First-principles data

a single Sb adatom on Ag(100) was studied in transition-state theory on RPBE with r2SCAN+rVV10's prefactor (remark: the same calculation in r2SCAN+rVV10 missed its lab check on barriers), where its rate constant k_hop(25 °C) per path, easiest direction equals 1.7 s⁻¹, its rate constant k_hop(100 °C) per path, easiest direction equals 470 s⁻¹, its rate constant k_hop(250 °C) per path, easiest direction equals 280000 s⁻¹ and its rate constant k_hop(400 °C) per path, easiest direction equals 9.8e+06 s⁻¹.